{"compound": "orthorhombic Zr2S", "space_group": "Cmcm, No. 63", "method": "MS1", "calculated band gap [eV]": 0.0}
{"compound": "Cu2CdSiSeTe3", "space_group": "Cm", "system": "-3% uniaxial strain along [100], other dimensions held", "method": "HSE", "calculated smallest direct gap [eV]": 1.340, "energy relative to the unstrained cell [meV/atom]": 7.079, "uniaxial stress, positive in tension [GPa]": -2.885}
{"compound": "tetragonal NbTiZr2N4", "space_group": "I4/mmm, No. 139", "method": "GGA-PBEsol", "lattice constant a [Å]": 4.437, "lattice constant c [Å]": 8.861, "density [g/cm³]": 7.219, "mean distance to the nearest neighbour [Å]": 2.195}
{"compound": "monoclinic InBiLaS4Cl", "space_group": "Cm, No. 8", "method": "r²SCAN", "calculated band gap [eV]": 2.0}